Computed values

formula  space group  case  theory  volume per atom [Å^3/atom]
ZrTi2NbVN5  R3m  no spin  r2SCAN  10
Ir2SiO7  I41/a  -  r²SCAN+rVV10  13